rutile SnO2 in P42/mnm, C on Sn's site, neutral, C relaxed off the site, like an interstitial beside a vacancy | PBEsol | minimum principal value of the onsite force-constant tensor Φii of the carbon atom 19.7 eV/Å² | on-site IFC of C (intermediate axis) 59.1 eV/Å² | largest eigenvalue of the on-site force-constant matrix of C 65.8 eV/Å²
zinc-blende GaAs in F-43m, C on Ga's site, neutral, 1 unpaired electron | HSE06 (remark: from a small supercell, whose images affect the defect strongly) | minimum principal value of the onsite force-constant tensor Φii of the carbon atom 8.5 eV/Å² | on-site IFC of C (intermediate axis) 8.5 eV/Å² | largest eigenvalue of the on-site force-constant matrix of C 10.2 eV/Å²